Formula  Case  Functional  Remark  Activation barrier (from the adsorbed state) [eV]  Transition-state energy (relative to the separated reactants) [eV]  Reverse barrier (from the adsorbed products) [eV]  Overall barrier (largest rise from any state to a later one, desorption included) [eV]
low-cristobalite SiO2(101) carrying 4.9 single (Q³) SiOH groups per 100 Å²  reaction O-H* + SiH2(NHtBu)2 → O-SiH(NHtBu)2* + H2 (first ligand exchange), 1.63 nm² supercell  r2SCAN+rVV10  this method missed its lab check on barriers  1.51  0.28  2.42  1.51
Si(111)-Cl surface  reaction H(g) + Cl* → HCl(g) (abstraction by a radical) at a surface Si atom, 1.15 nm² surface cell  rev-vdW-DF2//r2SCAN+rVV10  r2SCAN+rVV10 missed its lab check on barriers  0.13  0.07  0.84  0.26